DFT results

* V_O + H near the interface of o-HfO2(100) on amorphous SiO2, 0.3 Å beyond interface 1, inside orthorhombic HfO2: HSE06 (remark: one site in one model; a metastable level; the passivant doesn't stay bonded at the defect; its depth differs with its charge; this method missed its lab check) ε(+3/+2) − E_VBM (orthorhombic HfO2) 5.02 eV, ε(+2/+1) − E_VBM (orthorhombic HfO2) 1.81 eV, ε(+1/0) − E_VBM (orthorhombic HfO2) 4.94 eV